TiRhAg2 in I4/mmm, #139 | HSE | density of electronic states g(E) within roughly 0.2 eV on either side of the Fermi level: 0.324 states/eV per atom | mean Fermi speed: 4.982 10⁵ m/s
YCuRh2C in P4/mmm | MS1 | density of electronic states g(E) within roughly 0.2 eV on either side of the Fermi level: 0.540 states/eV per atom
Ti2BN in Cmcm, +0.75% shear strain between [100] and [010] | HSE | density of electronic states g(E) within roughly 0.2 eV on either side of the Fermi level: 0.225 states/eV per atom | total energy per atom referenced to zero strain: 0.271 meV atom⁻¹ | shearing stress: 1.129 GPa
ordered BaZn0.5Cd1.5Ge2 in C222, #21 | r²SCAN | density of electronic states g(E) within roughly 0.2 eV on either side of the Fermi level: 0.189 states/eV per atom
La2YGe in P4/mmm, #123 | WC | density of electronic states g(E) within roughly 0.2 eV on either side of the Fermi level: 1.215 states/eV per atom | mean Fermi speed: 3.294 10⁵ m/s
Ni5Ge in C2/m, #12 | HSE | density of electronic states g(E) within roughly 0.2 eV on either side of the Fermi level: 0.300 states/eV per atom | degree of spin polarisation around EF: -12.67 % | highest spin moment of any atom: 0.842 μB
δ′-NbN in P63/mmc, +1% biaxial strain in the (11-20) plane, other dimensions held | HSE | density of electronic states g(E) within roughly 0.2 eV on either side of the Fermi level: 0.129 states/eV per atom | total energy per atom referenced to zero strain: 5.414 meV atom⁻¹ | average in-plane stress (tensile positive): 8.195 GPa
BaCu3In in I4mm, #107, cell parameters taken from BaAg3In | HSE | density of electronic states g(E) within roughly 0.2 eV on either side of the Fermi level: 0.347 states/eV per atom